DFT results

r2SCAN+rVV10 gives schuetteite (Hg3O2(SO4)) in P3121 a mean Bader charge (Hg) of 1.13 e, a mean Bader charge (S) of 4.04 e and a mean Bader charge (O) of -1.24 e.